{"compound": "CH3CH(CH3)OH on ruthenium(0001) with a chd precoverage of 1.9 per nm²", "system": "1.59 nm² cell, chd: 1,3-cyclohexadiene", "method": "rev-vdW-DF2", "net Bader charge on the adsorbate [e]": -0.03, "work function change on adsorption [eV]": 0.00, "highest harmonic wavenumber of the adsorbate [cm-1]": 3327}